Calculated properties

- alpha-rubidium azide: HSE06 hybrid DFT calculated E_g (direct) 5.54 eV, calculated fundamental gap including spin–orbit effects 5.54 eV
- Cr2Mn3Al (P4/mmm): r2SCAN meta-GGA relative change in magnetic moment per unit volumetric strain, (dM/M)/(dV/V) 0.98, modulus of hydrostatic compression 78.6 GPa